Calculated properties

We ran r2SCAN meta-GGA on lutetium bismuth oxide (LuBiO₄) (space group P4/nbm, no. 125) and found that its electronic contribution to the dielectric constant from r2SCAN is 5.77.
We ran r²SCAN+rVV10 on barium aluminum germanide (Ba₇Al₄Ge₉) (space group Fmm2, no. 42) and found that its shear modulus G is 31 GPa and its Young's modulus (Y) is 75 GPa.
When the (001) surface of Na₂BSO₄F₃ (space group P-1, no. 2) is calculated with r²SCAN+rVV10, the E_surf is 0.4 J/m^2.
We ran r2SCAN meta-GGA on monoclinic Ga₂S₃ (space group Cc, no. 9) and found that its single-particle level of the hole polaron measured from the VBM is 0.62 eV and its self-trapping energy EST of a hole is 0.11 eV.
We ran r²SCAN+rVV10 on SbSiTe₃ (space group R-3, no. 148) and found that its E_exfol is 17.1 meV/Å², its depth of the highest occupied state below the vacuum level in an isolated layer is 5.126 eV, its areal magnetization of an isolated monolayer is 0 μB per nm², its calculated monolayer Eg,dir − Eg is 0.24 eV and its calculated band gap increase from bulk to freestanding monolayer is 0.61 eV.
We ran r²SCAN+rVV10 on α-CuV2O6 (space group P-1) and found that its bulk modulus is 97 GPa.
We ran r²SCAN+U+rVV10 on manganese tin chloride (Mn₅SnCl₁₂) (space group C2/m, no. 12) and found that its bulk modulus is 23 GPa.
We ran r²SCAN+rVV10 on hafnium telluride (Hf₅Te₄) (space group I4/m, no. 87) and found that its net magnetization is 0.0 μB/atom.
When a neutral vacancy on the Ni sublattice in MgNi intermetallic (space group Pm-3m, no. 221) is calculated with r²SCAN with the RPA's correction, the formation energy of a neutral vacancy of the highest-electronegativity element, including the random phase approximation correction is 0.53 eV.
We ran an optimally tuned hybrid with spin-orbit coupling on bismuth zirconium oxide (Bi₂Zr₄O₁₁) (space group C2/c, no. 15) and found that its calculated electronic band gap is 4.5 eV.
We ran r2SCAN meta-GGA on the (001) surface of rubidium yttrium oxide (Rb₃YO₃) (space group C2/m, no. 12) and found that its E_surf is 0.3 J/m^2.
When scandium telluride (Sc₅Te₄) (space group I4/m, no. 87) is calculated with r²SCAN+rVV10, the enthalpy of formation is -1.2 eV per atom.
When tantalum cobalt boride (TaCo₂B₂) (space group C2/m, no. 12) is calculated with r2SCAN meta-GGA, the ρ is 10.96 g/cm^3, the energy relative to competing phases is 107 meV per atom, the crystal binding energy relative to isolated atoms is 6.35 eV per atom and the total DOS at the Fermi energy is 0.37 per eV per atom.
When the (101) surface of lanthanum tin oxide (LaSnO) (space group P4/nmm, no. 129) is calculated with the study of adsorption in HSE06 (starting from r²SCAN+rVV10's structures), the DFT-HSE06 adsorption energy of atomic hydrogen is -0.10 eV.
We ran rev-vdW-DF2 on Nb(NS₂)₈(AsF₆)₇F₆ (space group C2/m, no. 12) and found that its net magnetization is 0.0 μB/atom.
When MAX-phase Cr₂AlC is calculated with PBEsol, Reuss's bound at 300 K, the PBEsol-calculated K_Reuss at 300 K is 192.6 GPa. Experiment gives it a bulk modulus of 165 GPa (MAX phase).
We ran r²SCAN+rVV10 on calcium rhodium antimonide (Ca₃RhSb₂) (space group Pnma, no. 62) and found that its V/N is 27 Å³ per atom.
When Bi4Se3S3 (space group Pmc21) is calculated with r²SCAN+rVV10, the enthalpy of formation is -0.4 eV per atom.
We ran r²SCAN+rVV10 on tiemannite (HgSe) (face: (2 1 0)) and found that its relative area of the {210} form in the equilibrium morphology is 0.0 %.
When the (10-11) surface of La5Si3 (space group P63/mcm) is calculated with r²SCAN+rVV10, the E_surf is 1.1 J/m^2.
When BaSrGdNbO₆ (space group P2₁, no. 4) is calculated with r²SCAN+rVV10, the V/N is 15 Å³ per atom.
When a neutral vacancy on the Zn sublattice in magnesium zinc telluride (MgZnTe₂) (space group P-4m2, no. 115) is calculated with r²SCAN+rVV10, the vacancy-induced change in total magnetic moment is 1.83 Bohr magnetons.
When a neutral Sc vacancy in Sc2AgSi2 (space group P4/mbm) is calculated with r2SCAN meta-GGA, the vacancy-induced change in total magnetic moment is 0.00 Bohr magnetons.
When hafnium tantalum silicide (Hf₂Ta₃Si₄) (space group P4₁2₁2, no. 92) is calculated with r2SCAN meta-GGA, the net magnetization is 0.0 μB/atom.
When stannite Cu₂ZnGeS₄ (space group I-42m, no. 121) is calculated with r2SCAN meta-GGA, the V/N is 19 Å³ per atom.
We ran r²SCAN+rVV10 on Ga2GeTe (space group I-42d) and found that its enthalpy of formation is -0.2 eV per atom.
We ran r2SCAN meta-GGA on Y₄Mg₃Rh₂ intermetallic (space group P2/m, no. 10) and found that its ρ is 4.71 g/cm^3, its energy relative to competing phases is 23 meV per atom, its crystal binding energy relative to isolated atoms is 4.08 eV per atom and its total DOS at the Fermi energy is 0.75 per eV per atom.
We ran r²SCAN+rVV10 on LaEuMg₄ intermetallic (space group F-43m, no. 216) and found that its maximum local moment m_max is 6.98 Bohr magnetons, its saturation magnetic polarisation Js is 0.00 T, its spin polarization ratio at the Fermi energy (absolute value) is 0.00 % and its energy by which FM order is favored over the best competing order is -15 meV per magnetic atom.
When the (11-22) surface of BaMg2 (space group P63/mmc) is calculated with r²SCAN+rVV10, the workfunction is 2.8 eV.
We ran HSE06 hybrid DFT on Cs8CoAu8I16Br7 (space group P1) and found that its calculated minimum vertical gap between the valence and conduction bands is 0.54 eV.
We ran r²SCAN+rVV10 on Sb₂TeCl (space group R-3m, no. 166) and found that its ρ is 5.21 g/cm^3, its energy relative to competing phases is 35 meV per atom and its crystal binding energy relative to isolated atoms is 2.71 eV per atom.
When KTaB₂O₆ (space group Pmn2₁, no. 31) is calculated with r2SCAN meta-GGA, the net magnetization is 0.0 μB/atom.